Computed values

F-terminated Si(100)-(2×1) (one F per dimer atom), etch step (*Ge)(*Si)SiF2 + HF(g) → (*Ge)SiF3 + *SiH (HF breaking the Si-Si back bond; once the site has reacted with 1 F2; Ge in place of one of the site's Si neighbours), 1.18 nm² cell / r²SCAN+rVV10 / Si-F distance at the transition state (a bond that the reaction forms): 1.81 Å / Si-H distance at the transition state (a bond that the reaction forms): 1.87 Å / F-H distance at the transition state (a bond that the reaction breaks): 1.11 Å / Si-Si distance at the transition state (a bond that the reaction breaks): 2.76 Å / lower bound on the transition state's imaginary frequency: 689 cm-1
amorphous SiO2 slab with an areal density of 4.1 OH per nm², etch step (*O)3Si(OH) + HF(g) + H2O(g) → (*O)3SiF + H2O(g) + H2O(g) (HF replacing OH, with H2O as the proton's relay), at a site where one Si atom starts bonded to O at 1.60, O at 1.63, O at 1.64, O at 1.64 Å, 1.45 nm² cell / r²SCAN+rVV10 (remark: one patch of a glass that a learned potential made; one site of one small amorphous model; the surface is metastable, as it has a lower form) / Si-F distance at the transition state (a bond that the reaction forms): 1.76 Å / O-H distance at the transition state (a bond that the reaction forms, shorter of two): 1.04 Å / O-H distance at the transition state (a bond that the reaction forms, longer of two): 1.68 Å / F-H distance at the transition state (a bond that the reaction breaks): 1.44 Å / O-H distance at the transition state (a bond that the reaction breaks): 1.01 Å / Si-O distance at the transition state (a bond that the reaction breaks): 1.70 Å